First-principles data

Calculations on As₄NbTa (space group Cm) (uniaxial strain ∥ [001]: +3%) with MACE-MPA-0 (machine-learned potential) yield a V/N of 18.4 Å^3/atom.
With GGA-PBEsol, we obtain for In₄PSb₃ (space group R3m) (at the lattice parameters of Ga₄PSb₃) (remark: without LO-TO splitting) a highest Γ-point phonon frequency of 355 1/cm.
With GGA-PBEsol, we obtain for Ga4Al2Sb3P3 (space group P3m1) a formation energy from the elements of -0.17 eV per atom.
Calculations on Cd₅Zn (space group P6̄m2) (at the lattice parameters of Mg₅Zn) with GGA-PBEsol yield a density of states within about 0.2 eV of the Fermi energy of 0.381 states/eV per atom, a direction-averaged ωp of 8.445 eV, an intraband plasma frequency ωp (E ∥ ab) of 7.888 eV, a free-carrier plasma energy in the c direction of 9.461 eV, a direction-averaged resistivity scaling figure of merit (ρ0λ) of 9.133 10⁻¹⁶ Ω m² and an in-plane ρ0 × λ (⊥ c) of 10.02 10⁻¹⁶ Ω m².
Calculations on Ag4SnSb (space group P4/mmm) with MS-PBEl (remark: doubtful: it includes the strain energy of another functional's geometry) yield a formation energy from the elements of 0.02 eV per atom.
Calculations on GaS₄SrTl (space group P4/nbm) with HSE06 hybrid DFT yield a theoretical Eg of 2.76 eV.
Calculations on AlAsGa₂Sb₂ (space group P3m1) (uniaxial strain ∥ [0001]: +2.25%) with BEEF-vdW yield a theoretical Eg of 0.00 eV.
With MEAM (force field), we obtain for MoPt₃ (space group Pmmn) (remark: without LO-TO splitting) a highest Γ-point phonon frequency of 228 1/cm.